Simulation summary

CuHf2O18V6 (P-1)
functional: hybrid DFT (HSE06)
volume: 12.8 Å^3/atom

Ac5Sb4F3 (C2)
functional: r²SCAN+rVV10
E_form: -2.46 eV atom⁻¹